Computed values

Calculations on MgLaCu2 (space group Fm-3m) (+3.6% biaxial strain in the (111) plane, other dimensions held) with hybrid DFT (HSE06) yield a minimum optical phonon frequency ω_min at the Γ point (imaginary modes negative) of 49.02 cm-1.